| formula | space group | case | theory | tensile surface stress τ averaged over in-plane directions [N/m] |
|---|---|---|---|---|
| W₂C(010) surface | Pbcn | W₂C-terminated, with W₂C beneath | r²SCAN | -0.1 |
| Zn4BeS5 | I-4m2 | (1110) surface, ending in Zn4BeS5 over Zn4BeS5 | r²SCAN | 0.3 |
| 2-MnP₄(100) surface | - | P-terminated, with P and P beneath | r²SCAN | 3.0 |
| CoSn₂O₅(100) surface | Cmcm | CoSn₂O₅-terminated, with CoSn₂O₅ beneath | r²SCAN+U | 1.7 |
| rock-salt ScSe(111) surface | - | terminated by half a layer of Sc, with Se beneath | r²SCAN | 0.0 |
| LaMo₆Se₈(112̄0) surface | R3̄ | terminated by half a layer of Se, with half a layer of Se and Mo beneath | r²SCAN | 0.9 |
| LaPdGa(001) surface | Pnma | La-terminated, with Pd beneath | r²SCAN | 1.9 |
| stannite-type Cu₂FeSnSe₄(101) surface | - | terminated by half a layer of Sn, with Se beneath | r²SCAN | 0.5 |